First-principles data

Calculations on a (001)-oriented cubic Zr3Zn2O surface (P4132) (5.4 Å thick layer) with DFT (r2SCAN) yield a nearest-neighbor distance averaged over all atoms of 2.299 Å, a slab thickness between the outermost nuclei of 4.722 Å and a minimum interatomic distance of 2.082 Å. Calculations on a (110)-oriented Heusler TiRu2Si surface (10.5 Å thick layer) with DFT (r2SCAN) yield a nearest-neighbor distance averaged over all atoms of 2.536 Å, a slab thickness between the outermost nuclei of 8.523 Å and a minimum interatomic distance of 2.469 Å. Calculations on a (100)-oriented CrB-type ScGa surface (15.8 Å thick layer) with DFT (r2SCAN) yield a nearest-neighbor distance averaged over all atoms of 2.669 Å, a slab thickness between the outermost nuclei of 13.85 Å and a minimum interatomic distance of 2.530 Å. Calculations on a (010)-oriented monoclinic Au4AgSn surface (C2/m) (13.2 Å thick layer) with DFT (r2SCAN) yield a nearest-neighbor distance averaged over all atoms of 2.851 Å, a slab thickness between the outermost nuclei of 11.65 Å and a minimum interatomic distance of 2.774 Å. With DFT (r2SCAN), we obtain for the (010) surface of TiIr2 (Cmmm) (11.8 Å film) a nearest-neighbor distance averaged over all atoms of 2.665 Å, a slab thickness between the outermost nuclei of 9.787 Å and a minimum interatomic distance of 2.634 Å. With r2SCAN+rVV10, we obtain for a nanosheet of trigonal SnBiSe (P3m1) (2-layer slab) a nearest-neighbor distance averaged over all atoms of 2.864 Å, an out-of-plane distance between the outermost atoms of 21.49 Å and an average spacing between adjacent layers of 11.87 Å. With DFT (PBEsol), we obtain for the (100) surface of SmScO3 (Pnma) (5.7 Å film) a nearest-neighbor distance averaged over all atoms of 2.050 Å, a slab thickness between the outermost nuclei of 4.594 Å and a minimum interatomic distance of 1.979 Å. Calculations on a (010)-oriented monoclinic LiCrGe2O6 surface (C2/c) (8.5 Å thick layer) with hybrid DFT (HSE06) yield a nearest-neighbor distance averaged over all atoms of 1.742 Å, a slab thickness between the outermost nuclei of 10.64 Å and a minimum interatomic distance of 1.651 Å. Calculations on a (100)-oriented tetragonal NiCu2Al surface (I-4m2) (7.2 Å thick layer) with DFT (r2SCAN) yield a nearest-neighbor distance averaged over all atoms of 2.468 Å, a slab thickness between the outermost nuclei of 5.459 Å and a minimum interatomic distance of 2.428 Å. With DFT (PBEsol), we obtain for a (110)-oriented cubic MgIrCoAl surface (F-43m) (12.6 Å thick layer) a nearest-neighbor distance averaged over all atoms of 2.526 Å, a slab thickness between the outermost nuclei of 11.33 Å and a minimum interatomic distance of 2.456 Å. With DFT (r2SCAN), we obtain for a (001)-oriented orthorhombic LaPdGe2 surface (Cmcm) (4.4 Å thick layer) a nearest-neighbor distance averaged over all atoms of 2.664 Å, a slab thickness between the outermost nuclei of 2.295 Å and a minimum interatomic distance of 2.442 Å. Calculations on a slab cut parallel to the (100) plane of YNiSiN (thickness t ≈ 7 Å (ordered-cell indices), Fe substitution at the outermost Ni sites) with DFT (PBEsol) yield a nearest-neighbor distance averaged over all atoms of 2.009 Å, an out-of-plane distance between the outermost atoms of 5.822 Å and a dNN between a substituted site and the rest of the film of 2.258 Å.